F3 N3 Sc4 in No. 5; DFT (PBEsol); mean distance from the Sc site to its first shell of neighbours 2.149 Å
Fe1 O6 Ru1 Sc2 in No. 12; DFT (r2SCAN); mean distance from the Sc site to its first shell of neighbours 1.985 Å
F3 La2 N3 Sc2 in No. 6; DFT (r2SCAN); mean distance from the Sc site to its first shell of neighbours 2.379 Å
Al1 O6 Sc3 in No. 8; DFT (PBE); mean distance from the Sc site to its first shell of neighbours 2.090 Å
Al1 O3 Sc1 in No. 8; DFT (PBEsol); mean distance from the Sc site to its first shell of neighbours 2.112 Å
Al1 Fe1 O6 Sc2 in No. 12; DFT (PBEsol); mean distance from the Sc site to its first shell of neighbours 2.011 Å